HSE06 gives an O vacancy near the interface of monoclinic HfO$_{2}$(001) on amorphous SiO$_{2}$ (6.2 Å from interface 1 in a-SiO$_{2}$, coordinated by 2 Si) (remark: one site in one model; shallow levels aren't counted; includes a wider rearrangement of the stack) a most stable charge state for E$_{F}$ at the valence band maximum of monoclinic HfO$_{2}$ of 2 e and a stable charge state at E$_{F}$ = E$_{CBM}$ of monoclinic HfO$_{2}$ of 0.00 e.